Simulation summary

| Compound | Space group | Case | Functional | Result |
|---|---|---|---|---|
| 2H-NbS2 | P63/mmc | sheet, 3 layers | PBE+D3(BJ) | cleaving energy 0.55 J/m² |
| TiPtSi2 | Pmc21 | (010) surface, 4.7 Å film | r2SCAN | work function Φ 4.79 eV |
| MnP-type SV | - | - | PBEsol | DOS within ~0.2 eV of E_F 0.895 states/eV per atom |
| In4Ga6ScAlN12 | Cm | - | HSE06 | computed electronic band gap 1.71 eV |